CrSnAsO6 (P42nm) / r2SCAN+U / Bader partial charge averaged over Cr sites: 1.93 e / Bader partial charge averaged over Sn sites: 2.64 e / Bader partial charge averaged over As sites: 2.91 e / Bader partial charge averaged over O sites: -1.25 e